Calculated properties

* cubic iridium beryllium silicide Ir$_2$BeSi (Fm-3m, cubic), (110) facet: PBE γ$_{surf}$ 1.46 J m⁻²
* LaNiAs (P-6m2), (10-12) surface, no spin: PBE γ$_{surf}$ 1.16 J m⁻²
* MgRh3H4 (Pm-3m), (111) surface, another cut: r2SCAN+rVV10 γ$_{surf}$ 1.41 J m⁻²
* rhombohedral rubidium cobalt sulfide RbCoS$_2$ (R-3m, rhombohedral), (10-17) facet, NSP calculation: r2SCAN+rVV10 γ$_{surf}$ 0.53 J m⁻²
* tetragonal platinum silver phosphide Pt$_5$AgP (P4/mmm, tetragonal), (111) facet: r2SCAN+rVV10 γ$_{surf}$ 1.78 J m⁻²
* AuCu3-type YIn3 (Pm-3m), (110) surface: PBE γ$_{surf}$ 0.77 J m⁻²
* CsCl-type MgRh, (210) facet: PBE γ$_{surf}$ 1.68 J m⁻²
* cubic titanium tin boride Ti$_3$SnB (Pm-3m, cubic), (110) facet: r2SCAN+rVV10 γ$_{surf}$ 2.47 J m⁻²
* monoclinic intermetallic RhPt$_2$Zn (P2/m, monoclinic), (001) facet: r2SCAN γ$_{surf}$ 1.51 J m⁻²
* hexagonal intermetallic AcNiAl (P-62m, hexagonal), (20-21) facet, NSP calculation: r2SCAN γ$_{surf}$ 1.00 J m⁻²
* tetragonal cesium yttrium nickel arsenide CsYNi$_4$As$_4$ (P4/mmm, tetragonal), (001) facet, alternative termination, non-spin-polarized: r2SCAN γ$_{surf}$ 0.58 J m⁻²
* monoclinic intermetallic Ba$_2$PdAu (P2$_1$/m, monoclinic), (001) facet: r2SCAN γ$_{surf}$ 0.33 J m⁻²